ordered Hf₀.₅Zr₀.₅O₂ (Pc, no. 7), complex formed by substitutional W on the Hf site and substitutional La on the Zr site, polar orthorhombic phase, Hf and Zr in alternate (001) planes, charge +1, atom: O with 1 W at 1.88 Å, 1 Zr at 2.19 Å and 1 La at 2.28 Å, 1.9 Å from the defect by PBEsol ΔSCF on r2SCAN geometries (remark: such values missed their lab check) → O 1s binding energy shift with respect to the corresponding site in the pristine bulk 0.62 eV, O 1s XPS chemical shift vs. the mean of all oxygen sites in the defect-free crystal 0.40 eV
Al₂O₃/As-terminated In₀.₅Ga₀.₅As(001), O atom (bonded to 3 Al at 1.82 to 1.90 Å; 2.4 Å from the defect's centre; 3.5 Å into the amorphous Al2O3 from the interface) at an O vacancy (charge 0; 2.8 Å into the amorphous Al2O3 from the interface) in a stack by r2SCAN ΔSCF on HSE06 geometries (remark: atoms' shifts narrowly missed their lab check; one small model of the interface; the alloy is an ordered stand-in) → O 1s binding energy shift with respect to the same atom without the defect -0.09 eV
a-In–Ga–Zn–O with cation ratio In:Ga:Zn = 3:2:1, O atom (neighbours Zn at 1.99 Å (which has 4 O), In at 2.07 Å (6 O), In at 2.11 Å (6 O), In at 2.61 Å (5 O); 2.44 Å from the defect) at interstitial H (charge -1; as H on metal; nearest metals In at 1.8 Å, In at 1.9 Å, Zn at 3.0 Å, In at 3.2 Å and Ga at 3.2 Å) by HSE06 ΔSCF on r2SCAN geometries (remark: not checked against measurements; a learned potential made the glass; usually not the lowest form at this charge; includes a lasting rearrangement of the glass; without the cell's charged background, about 0.2 eV higher per unit of positive charge) → ΔBE(O 1s) relative to the O mean in the defect-free film -0.20 eV
a-In-Zn-O (cation ratio In:Zn = 1:5), O atom (of a hydroxyl; neighbours Zn at 2.01 Å (which has 4 O), Zn at 2.10 Å (4 O), In at 2.15 Å (5 O); H at 0.997 Å; 1.0 Å from the defect) at interstitial H (charge +1; as a hydroxyl; nearest metals Zn at 2.4 Å, Zn at 2.4 Å, Zn at 2.5 Å, Zn at 2.6 Å and Zn at 2.7 Å) by LAK ΔSCF on r2SCAN geometries (remark: a learned potential made the glass; includes a lasting rearrangement of the glass; without the cell's charged background, about 0.2 eV higher per unit of positive charge) → ΔBE(O 1s) relative to the O mean in the defect-free film 1.77 eV